crystal	symmetry	system	method	result
tetragonal LaOCl	-	(103) surface plane, Cl-terminated, with LaO beneath	r²SCAN	filled surface states above valence top 0.23 eV; tensile surface stress averaged over directions 0.9 N/m
Cs2CoF6	Fm-3m	(110) surface plane, terminated by 2 F, with Cs2CoF2 beneath	r²SCAN+U	filled surface states above valence top 0.32 eV; tensile surface stress averaged over directions 0.1 N/m
(NH4)2VOF4	Pna21	(110) surface, ending in H (out of NH2O) over NHO (out of NH2O) and HF	r²SCAN+U+rVV10	filled surface states above valence top 0.58 eV; empty surface states below conduction bottom 0.20 eV; tensile surface stress averaged over directions 0.1 N/m
BaHf2O5	C2/m	(010) surface plane, BaHf2O5-terminated, with BaHf2O5 beneath	r²SCAN	filled surface states above valence top 0.45 eV; tensile surface stress averaged over directions 1.7 N/m
InPO4·2H2O	P2_1/c	(11-1) surface plane, terminated by a half layer of H, with H (out of O2H), 2 O (out of O2H), a half layer of H and 3 O beneath	r²SCAN	filled surface states above valence top 0.91 eV; empty surface states below conduction bottom 0.16 eV; tensile surface stress averaged over directions 1.0 N/m
GaAl3O6	R-3	(10-14) surface plane, terminated by 4 O, with GaAl3 beneath	r²SCAN	filled surface states above valence top 0.63 eV; empty surface states below conduction bottom 0.94 eV; tensile surface stress averaged over directions 0.9 N/m
SrS3	P-42_1m	(101) surface plane, S-terminated, with Sr beneath	r²SCAN	filled surface states above valence top 0.15 eV; tensile surface stress averaged over directions 0.5 N/m
InGeTaS5	P-1	(102) surface plane, GeS2-terminated, with S beneath	r²SCAN	filled surface states above valence top 0.15 eV; tensile surface stress averaged over directions -0.1 N/m
Ba2W3O10	C2/m	(001) surface plane, terminated by a half layer of O, with WO2 beneath	r²SCAN+U	filled surface states above valence top 0.11 eV; tensile surface stress averaged over directions 1.0 N/m
SrRuTaO6	P312	(0001) surface plane, terminated by a half layer of Sr, with 3 O beneath	r²SCAN	filled surface states above valence top 0.23 eV; tensile surface stress averaged over directions -1.1 N/m
Sr2MgTeO6	C2/m	(31-1) surface plane, O-terminated, with O beneath	r²SCAN	filled surface states above valence top 0.60 eV; empty surface states below conduction bottom 0.13 eV; tensile surface stress averaged over directions -0.1 N/m
La2Mo3O12	P-42_1m	(001) surface plane, O-terminated, with Mo beneath	r²SCAN	filled surface states above valence top 0.38 eV; tensile surface stress averaged over directions 1.3 N/m
BaZnP2O7	P-1	(001) surface, ending in BaO over 2 O	r²SCAN	filled surface states above valence top 0.59 eV; tensile surface stress averaged over directions -0.5 N/m
CaAl2O4	P21/c	(001) surface, ending in O over 2 O	r²SCAN	filled surface states above valence top 1.16 eV; empty surface states below conduction bottom 0.57 eV; tensile surface stress averaged over directions -2.3 N/m
LaAgOS	P4/nmm	(101) surface plane, La-terminated, with AgO beneath	r²SCAN	filled surface states above valence top 0.29 eV; tensile surface stress averaged over directions 0.2 N/m
BaSr2O3	P-3m1	(10-11) surface plane, terminated by a half layer of Ba, with O beneath	r²SCAN	filled surface states above valence top 0.11 eV; tensile surface stress averaged over directions 1.2 N/m
SrCaMo2O8	I-4m2	(100) surface plane, terminated by 2 O, with SrCaMo2O4 beneath	r²SCAN	filled surface states above valence top 0.30 eV; tensile surface stress averaged over directions 0.6 N/m
Ba2MnO3	C2/c	(001) surface, ending in O over Ba	r²SCAN+U	filled surface states above valence top 0.40 eV; empty surface states below conduction bottom 0.43 eV; tensile surface stress averaged over directions 0.4 N/m
Ba2Al2S5	C2/c	(010) surface, ending in S over 2 S	r²SCAN+rVV10	filled surface states above valence top 0.45 eV; tensile surface stress averaged over directions 0.1 N/m
Sr2WO5	C2/c	(100) surface plane, Sr-terminated, with 2 O beneath	r²SCAN	filled surface states above valence top 0.10 eV; tensile surface stress averaged over directions 1.4 N/m
fluorite-type HgF2	-	(111) surface plane, F-terminated, with Hg beneath	r²SCAN	filled surface states above valence top 0.21 eV; tensile surface stress averaged over directions 1.0 N/m
SrZnPF	P4/nmm	(102) surface, ending in ZnF over SrP	r²SCAN	filled surface states above valence top 0.15 eV; tensile surface stress averaged over directions 1.1 N/m
BiCo2BP2O10	P2_1/m	(100) surface plane, terminated by B (out of BO2), with 2 O, 2 O (out of BO2) and O beneath	r²SCAN+U	filled surface states above valence top 0.20 eV; empty surface states below conduction bottom 0.47 eV; tensile surface stress averaged over directions 0.9 N/m
La2NbO5	I4/m	(211) surface plane, terminated by O (out of 4 O), with 3 O (out of 4 O) and Nb beneath	r²SCAN	filled surface states above valence top 1.38 eV; tensile surface stress averaged over directions 0.8 N/m
CaN2F2	C2/m	(10-2) surface, ending in NF over Ca	r²SCAN+rVV10	filled surface states above valence top 0.46 eV; empty surface states below conduction bottom 0.25 eV; tensile surface stress averaged over directions 0.4 N/m
PbVO3Cl	Pnma	(001) surface, ending in O over PbO2	r²SCAN+rVV10	filled surface states above valence top 0.12 eV; tensile surface stress averaged over directions 0.4 N/m
double perovskite Ba2NiWO6	-	(110) surface plane, terminated by 2 O, with Ba2NiWO2 beneath	r²SCAN+U	filled surface states above valence top 0.56 eV; empty surface states below conduction bottom 0.73 eV; tensile surface stress averaged over directions 0.3 N/m
Ca3NiMnO6	R-3c	(11-20) surface plane, terminated by 2 Ca, with 2 O beneath	r²SCAN+U	filled surface states above valence top 0.39 eV; empty surface states below conduction bottom 0.13 eV; tensile surface stress averaged over directions 1.0 N/m
Na3BeAlSi2O8	P2_12_12	(011) surface plane, terminated by 2 O, with Be beneath	r²SCAN	filled surface states above valence top 1.19 eV; empty surface states below conduction bottom 0.12 eV; tensile surface stress averaged over directions -0.1 N/m
YWN3	C2/c	(110) surface plane, terminated by a half layer of N, with Y beneath	r²SCAN	filled surface states above valence top 0.67 eV; empty surface states below conduction bottom 0.14 eV; tensile surface stress averaged over directions 0.9 N/m
InMoO4	P-3m1	(01-12) surface plane, terminated by 2 O, with O beneath	r²SCAN+U	filled surface states above valence top 0.56 eV; empty surface states below conduction bottom 0.52 eV; tensile surface stress averaged over directions -0.3 N/m
Al4Sb3As	P-43m	(100) surface plane, terminated by a half layer of Sb, with 2 Al beneath	r²SCAN+rVV10	filled surface states above valence top 0.15 eV; tensile surface stress averaged over directions 1.4 N/m